First-principles data

Formula; Case; Functional; Remark; Quadrupole coupling C_Q of ¹⁷O [MHz]; Field-gradient asymmetry η
non-crystalline InGaZnO4 formed by cooling at 270 kelvin per picosecond; "O atom (bonded to 1 In, 1 Ga and 1 Zn; 3.67 Å from the defect) at interstitial H (charge -1; as a hydroxyl; nearest metals Ga at 2.4 Å, In at 2.5 Å, Zn at 2.5 Å, In at 2.8 Å and In at 2.8 Å)"; r²SCAN; "such values missed their lab check; a learned potential made the glass; metals trap two of the electrons, and in HSE06 such forms are almost never as stable as charge +1; includes a lasting rearrangement of the glass"; 5.68; 0.30